DFT results

* Hf$_3$TiZn$_4$ (P4/mmm): DFT-r2SCAN minimum Ti–Zn interatomic distance 2.72 Å, minimum Hf–Zn interatomic distance 2.83 Å